optPBE-vdW gives rhombohedral ordered Mg0.5Zn0.5Se (space group #160) ((0001) biaxial strain, ε∥ = +3%, ε⊥ = 0) a ΔE vs. the undeformed cell of 15.25 meV atom⁻¹ and a mean biaxial stress (tension positive) of 3.077 GPa. SG4 predicts that orthorhombic Ga6AlAsSb6 (space group #44) (+1% strain applied along the [100] axis) has a ΔE vs. the undeformed cell of 0.654 meV atom⁻¹ and a uniaxial stress (+ tensile, − compressive) of 0.815 GPa. r²SCAN gives trigonal In4Al2PSb5 (space group #156) (under biaxial strain of +1.5% in the (0001) plane) a ΔE vs. the undeformed cell of 4.612 meV atom⁻¹ and a mean biaxial stress (tension positive) of 1.515 GPa. rVV10 gives CdI2-type SiS2 (space group P-3m1) (-0.5% uniaxial strain along [11-20]) a ΔE vs. the undeformed cell of 0.258 meV atom⁻¹ and a uniaxial stress (+ tensile, − compressive) of -0.893 GPa. GGA-PBEsol gives tetragonal BaMgAsBr (space group #129) ((110) biaxial strain, ε∥ = +2%, ε⊥ = 0) a ΔE vs. the undeformed cell of 5.495 meV atom⁻¹ and a mean biaxial stress (tension positive) of 1.481 GPa. BLYP gives trigonal BaTa2O6 (space group #162) ((0001) biaxial strain, ε∥ = +1.6%, ε⊥ = 0) a ΔE vs. the undeformed cell of 7.585 meV atom⁻¹ and a mean biaxial stress (tension positive) of 4.867 GPa. r2SCAN+rVV10 predicts that trigonal AcF2I (space group #164) (-0.8% strain applied along the [1-100] axis) has a ΔE vs. the undeformed cell of 0.438 meV atom⁻¹ and a uniaxial stress (+ tensile, − compressive) of -0.738 GPa. PET-MAD-S 1.6 (machine-learned potential) predicts that CsRbNaAlH6 (space group F-43m) (-0.5% biaxial strain in the (001) plane) has a ΔE vs. the undeformed cell of 0.090 meV atom⁻¹ and a mean biaxial stress (tension positive) of -0.206 GPa. r²SCAN predicts that trigonal InGa3P3Sb (space group #156) (under biaxial strain of +0.8% in the (11-20) plane) has a ΔE vs. the undeformed cell of 1.265 meV atom⁻¹ and a mean biaxial stress (tension positive) of 1.109 GPa. LDA predicts that trigonal Al2BPAs2 (space group #156) (under biaxial strain of +0.5% in the (0001) plane) has a ΔE vs. the undeformed cell of 0.491 meV atom⁻¹ and a mean biaxial stress (tension positive) of 0.856 GPa. LDA predicts that rhombohedral ordered Sc0.5Al0.5N (space group #160) ((0001) biaxial strain, ε∥ = +3%, ε⊥ = 0) has a ΔE vs. the undeformed cell of 24.75 meV atom⁻¹ and a mean biaxial stress (tension positive) of 10.89 GPa. PET-MAD-S 1.6 (machine-learned potential) predicts that orthorhombic KLi2F3 (space group #71) (under biaxial strain of +0.8% in the (010) plane) has a ΔE vs. the undeformed cell of 0.365 meV atom⁻¹ and a mean biaxial stress (tension positive) of 0.639 GPa. PET-OMAD-S (machine-learned potential) predicts that tetragonal AgCuPS4 (space group #82) (under biaxial strain of -4.5% in the (001) plane) has a ΔE vs. the undeformed cell of 2.178 meV atom⁻¹ and a mean biaxial stress (tension positive) of -0.210 GPa. LDA gives β-TeO3 (under biaxial strain of +0.8% in the (10-10) plane) a ΔE vs. the undeformed cell of 1.045 meV atom⁻¹ and a mean biaxial stress (tension positive) of 2.224 GPa. r2SCAN+D4 predicts that rhombohedral InGaZnO4 (space group #160) (+1% strain applied along the [0001] axis) has a ΔE vs. the undeformed cell of 0.702 meV atom⁻¹ and a uniaxial stress (+ tensile, − compressive) of 1.960 GPa. PET-MAD-S 1.6+D3(BJ) (machine-learned potential) gives tetragonal GaAl2P2Sb (space group #119) (-2.4% strain applied along the [001] axis) a ΔE vs. the undeformed cell of 3.016 meV atom⁻¹ and a uniaxial stress (+ tensile, − compressive) of -1.681 GPa. r2SCAN+rVV10 predicts that monoclinic La3Tl3S3TeSe2 (space group #8) (strained +1.8% in shear between [100] and [010]) has a ΔE vs. the undeformed cell of 0.767 meV atom⁻¹ and a τ of 0.438 GPa. rVV10 gives rhombohedral LaH2I (space group #166) (strained +4.5% in shear between [11-20] and [1-100]) a ΔE vs. the undeformed cell of 4.656 meV atom⁻¹ and a τ of 1.577 GPa. GGA-PBEsol gives tetragonal CdSiP2 (space group #122) (under biaxial strain of -0.5% in the (001) plane) a ΔE vs. the undeformed cell of 0.391 meV atom⁻¹ and a mean biaxial stress (tension positive) of -0.525 GPa. PET-MAD-S 1.6 (machine-learned potential) gives monoclinic MgZnCd2Te4 (space group #8) ((010) biaxial strain, ε∥ = +3%, ε⊥ = 0) a ΔE vs. the undeformed cell of 16.04 meV atom⁻¹ and a mean biaxial stress (tension positive) of 2.448 GPa. r²SCAN gives AlBNP (space group P3m1) (-1% uniaxial strain along [1-100]) a ΔE vs. the undeformed cell of 1.389 meV atom⁻¹ and a uniaxial stress (+ tensile, − compressive) of -3.728 GPa. MACE-MPA-0 (machine-learned potential) predicts that MnP-type NiGe (under biaxial strain of -1% in the (001) plane) has a ΔE vs. the undeformed cell of 1.547 meV atom⁻¹ and a mean biaxial stress (tension positive) of -1.825 GPa. GGA-PBEsol gives tetragonal In2BP3 (space group #119) (+3% strain applied along the [001] axis) a ΔE vs. the undeformed cell of 6.214 meV atom⁻¹ and a uniaxial stress (+ tensile, − compressive) of 3.455 GPa. r²SCAN gives MgAgAs-type ScAuSn (uniaxially strained by -3% along [001], zero transverse strain) a ΔE vs. the undeformed cell of 10.37 meV atom⁻¹ and a uniaxial stress (+ tensile, − compressive) of -5.014 GPa. GGA-PBEsol predicts that tetragonal KRb3Sr4Bi4 (space group #107) (under biaxial strain of +2.4% in the (001) plane) has a ΔE vs. the undeformed cell of 3.101 meV atom⁻¹ and a mean biaxial stress (tension positive) of 0.429 GPa. PET-OMat-S (machine-learned potential) predicts that post-perovskite MgSiO3 (+2% strain applied along the [010] axis) has a ΔE vs. the undeformed cell of 3.886 meV atom⁻¹ and a uniaxial stress (+ tensile, − compressive) of 7.301 GPa. r2SCAN+rVV10 predicts that trigonal ordered Hf0.5Ti0.5S2 (space group #164) (under biaxial strain of +2.4% in the (0001) plane) has a ΔE vs. the undeformed cell of 12.42 meV atom⁻¹ and a mean biaxial stress (tension positive) of 3.966 GPa. r²SCAN gives tetragonal ordered Mg0.5Zn0.5O (space group #129) (under biaxial strain of -1% in the (001) plane) a ΔE vs. the undeformed cell of 1.846 meV atom⁻¹ and a mean biaxial stress (tension positive) of -3.092 GPa. PET-MAD-S 1.6 (machine-learned potential) gives TlSe-type In0.5Ga0.5Te (under biaxial strain of -1% in the (110) plane) a ΔE vs. the undeformed cell of 0.854 meV atom⁻¹ and a mean biaxial stress (tension positive) of -0.455 GPa. MS0 predicts that monoclinic GaAl2N2P (space group #8) ((100) biaxial strain, ε∥ = +2.4%, ε⊥ = 0) has a ΔE vs. the undeformed cell of 15.55 meV atom⁻¹ and a mean biaxial stress (tension positive) of 7.598 GPa. GGA-PBEsol predicts that orthorhombic perovskite SrZrO3 (space group #62) (strained +6.75% in shear between [010] and [100]) has a ΔE vs. the undeformed cell of 17.53 meV atom⁻¹ and a τ of 6.064 GPa. GFN1-xTB (tight binding) gives rhombohedral Ga3BP4 (space group #160) (+2% strain applied along the [0001] axis) a ΔE vs. the undeformed cell of 3.705 meV atom⁻¹ and a uniaxial stress (+ tensile, − compressive) of 2.958 GPa.